First-principles data

MgNi3C [Pm-3m] by DFT-r2SCAN → rms displacement along one axis at 0 K (Mg) 0.056 Å, rms displacement along one axis at 0 K (Ni) 0.049 Å, rms displacement along one axis at 0 K (C) 0.053 Å